First-principles data

Calculations on an isolated Ru solute atom in WMo (Cmmm) with r²SCAN yield a solution energy of Ru on the Mo site of 0.72 eV, a heat of solution of ruthenium on the molybdenum sublattice at the solubility limit of 0.79 eV, a ΔV per Ru-for-Mo substitution of -1.8 Å³ and a binding energy between a vacancy and substitutional ruthenium on the molybdenum site of 0.42 eV.